Ca2AgGa in P4/mmm
functional: PET-OMat-S (machine-learned potential)
elastic constant C44: 25.48 GPa
Poisson's ratio (Hill average): 0.290
longitudinal speed of sound in a polycrystal: 3.895 km/s
transverse speed of sound in a polycrystal: 2.120 km/s
elastic Debye temperature: 239.6 K

tantalum titanium molybdenum phosphide TaTiMoP3 in R3, rhombohedral
functional: PET-OMAD-S (machine-learned potential)
elastic constant C44: 187.7 GPa
Poisson's ratio (Hill average): 0.238
longitudinal speed of sound in a polycrystal: 6.607 km/s
transverse speed of sound in a polycrystal: 3.875 km/s
elastic Debye temperature: 521.1 K

sodium gallium tin oxide NaGaSnO4 in I-4, tetragonal
functional: MACE-MPA-0 (machine-learned potential)
elastic constant C44: 27.22 GPa
Poisson's ratio (Hill average): 0.294
longitudinal speed of sound in a polycrystal: 4.257 km/s
transverse speed of sound in a polycrystal: 2.299 km/s
elastic Debye temperature: 298.7 K

Cs3FI2 in P-3m1
functional: SevenNet-0 (machine-learned potential)
remark: doubtful: it relaxed to a cell whose proportions differ from the given one's by over 8%
elastic constant C44: 6.58 GPa
Poisson's ratio (Hill average): 0.351

W5NbRh2 in P-4m2
functional: PET-OMAD-S (machine-learned potential)
elastic constant C44: 64.90 GPa
Poisson's ratio (Hill average): 0.340
longitudinal speed of sound in a polycrystal: 4.990 km/s
transverse speed of sound in a polycrystal: 2.458 km/s
elastic Debye temperature: 329.9 K

ordered Ga0.4Al0.6P0.6As0.4 in R3m, rhombohedral
functional: MACE-MPA-0 (machine-learned potential)
elastic constant C44: 35.35 GPa
Poisson's ratio (Hill average): 0.294
Vickers hardness (empirical estimate): 6.092 GPa
longitudinal speed of sound in a polycrystal: 6.270 km/s
transverse speed of sound in a polycrystal: 3.385 km/s
elastic Debye temperature: 402.4 K

Hg3S2Se in P31m
functional: DFT-PBEsol
elastic constant C44: 12.56 GPa
Poisson's ratio (Hill average): 0.379
longitudinal speed of sound in a polycrystal: 3.133 km/s
transverse speed of sound in a polycrystal: 1.383 km/s
elastic Debye temperature: 156.0 K

strontium silver selenide SrAg2Se2 in P-3m1, trigonal
functional: SevenNet-0 (machine-learned potential)
elastic constant C44: 12.38 GPa
Poisson's ratio (Hill average): 0.357
longitudinal speed of sound in a polycrystal: 3.286 km/s
transverse speed of sound in a polycrystal: 1.549 km/s
elastic Debye temperature: 176.8 K